DFT results

The (110) surface of B2 AlRu (Pm-3m) (6.4 Å film) was studied in GGA-PBE, where its mean nearest-neighbour (NN) spacing equals 2.580 Å, its distance between the top and bottom atomic planes of the slab equals 4.204 Å and its closest atom–atom distance equals 2.577 Å.